Calculated properties

CHfNZr (P3m1, trigonal)
functional: PET-OMat-S (machine-learned potential)
E_f: -1.3 eV per atom

AlAuGa5La (P4mm, tetragonal)
functional: WC
remark: doubtful: it includes the strain energy of another functional's geometry
E_f: -0.4 eV per atom

La3SeO3 (R-3)
functional: SevenNet-0 (machine-learned potential)
E_f: -3.1 eV per atom

orthorhombic silver indium sulfide
functional: vdW-DF2
remark: doubtful: it includes the strain energy of another functional's geometry
E_f: -0.5 eV per atom

MnCuPt8Pd6 (Cmmm)
functional: r2SCAN meta-GGA
remark: doubtful: it includes the strain energy of another functional's geometry
E_f: -0.2 eV per atom

Sc6In2O (Fm-3m)
functional: WC
remark: doubtful: it includes the strain energy of another functional's geometry
E_f: -1.0 eV per atom

AgSeY2 (Cmcm, orthorhombic)
functional: DFT-LDA
remark: doubtful: it includes the strain energy of another functional's geometry
E_f: -1.1 eV per atom

Ag4Zr (Immm, orthorhombic)
functional: HSE06 hybrid DFT
remark: doubtful: it includes the strain energy of another functional's geometry
E_f: 0.0 eV per atom

BiS5SbSn2 (Cm, monoclinic)
functional: PET-OMAD-S+D3(BJ) (machine-learned potential)
E_f: -0.5 eV per atom

TiV2Nb2Cr2 (C2/m)
functional: DFT (PBEsol)
E_f: 0.0 eV per atom

Nb2VWC3 (R3m)
functional: BEEF-vdW
remark: doubtful: it includes the strain energy of another functional's geometry
E_f: -0.3 eV per atom

MgPt2Sn3Sr2 (Cm, monoclinic)
functional: vdW-DF3-opt1
remark: doubtful: it includes the strain energy of another functional's geometry
E_f: -0.8 eV per atom

InMoO4 (P21/c, monoclinic)
functional: DFT-LDA
remark: doubtful: it includes the strain energy of another functional's geometry
E_f: -2.1 eV per atom

Cu3In2Pd4 (C2/m, monoclinic)
functional: HSE06 hybrid DFT
remark: doubtful: it includes the strain energy of another functional's geometry
E_f: -0.5 eV per atom

Co7Pt3 (C2/m, monoclinic)
functional: r2SCAN meta-GGA
E_f: -0.1 eV per atom

Ga2Mg3Pd3 (Cmcm, orthorhombic)
functional: DFT (PBEsol)
E_f: -0.6 eV per atom

N3TiZr2 (P-62c, hexagonal)
functional: DFT (PBEsol)
E_f: -1.5 eV per atom

MgTiZn2 (Fm-3m)
functional: DFT (PBEsol)
E_f: -0.1 eV per atom

Nb2S6W (C2/m, monoclinic)
functional: MACE-MPA-0 (machine-learned potential)
remark: doubtful: it includes the strain energy of another functional's geometry
E_f: -0.8 eV per atom

Al3As2In2Sb3 (Cm, monoclinic)
functional: r2SCAN+rVV10
remark: doubtful: it includes the strain energy of another functional's geometry
E_f: -0.3 eV per atom

PtSe4 (P21/c, monoclinic)
functional: PET-MAD-S 1.6 (machine-learned potential)
remark: doubtful: it includes the strain energy of another functional's geometry
E_f: -0.2 eV per atom

CeCs2I6 (Fm-3m, cubic)
functional: r2SCAN meta-GGA
remark: doubtful: it includes the strain energy of another functional's geometry
E_f: -1.7 eV per atom

TiZn (P4/mmm)
functional: r2SCAN meta-GGA
E_f: -0.2 eV per atom

CuNiSr2 (R3m, rhombohedral)
functional: BEEF-vdW
remark: doubtful: it includes the strain energy of another functional's geometry
E_f: -0.1 eV per atom

Zn3Ru2OsF18 (P3)
functional: DFT-LDA
remark: doubtful: it includes the strain energy of another functional's geometry
E_f: -2.2 eV per atom

GeBi2Se4 (R-3m)
functional: DFT-LDA
E_f: -0.3 eV per atom

Cd3Mg2S4Se (Imm2)
functional: r2SCAN+D3(BJ)
remark: doubtful: it includes the strain energy of another functional's geometry
E_f: -1.1 eV per atom

L12 GeNi3
functional: HSE06 hybrid DFT
remark: doubtful: it includes the strain energy of another functional's geometry
E_f: -0.2 eV per atom
expt.: formation enthalpy = -117 kJ/mol

CuIn4 (P4/nbm, tetragonal)
functional: HSE06 hybrid DFT
remark: doubtful: it includes the strain energy of another functional's geometry
E_f: 0.0 eV per atom

Ba2HfSe4 (P21/m, monoclinic)
functional: DFT (PBEsol)
E_f: -1.7 eV per atom

Co3Pd (P63/mmc, hexagonal)
functional: HSE06 hybrid DFT
remark: doubtful: it includes the strain energy of another functional's geometry
E_f: -0.1 eV per atom

In2Al2SSe3 (Pm)
functional: PET-MAD-S 1.6+D3(BJ) (machine-learned potential)
E_f: -0.8 eV per atom